Simulation summary

Formula, Case, Method, Remark, Initial-state O 1s binding-energy shift (relative to its element's mean in the defect-free film) [eV], Initial-state O 1s binding-energy shift (relative to the same atom without the defect) [eV]
amorphous form of InGaZnO4, "O atom (bonded to 1 In and 2 Ga; 2.31 Å from the defect) at an O vacancy (charge +2; the missing O was bonded to 1 In, 1 Ga and 1 Zn; nearest metals Zn at 2.0 Å, Ga at 2.3 Å, In at 2.5 Å, Ga at 3.1 Å and Ga at 3.3 Å)", r²SCAN, "not checked against measurements; a learned potential made the glass; without the cell's charged background, about 0.2 eV higher per unit of positive charge; with the core hole its sign may differ", 0.56, 0.81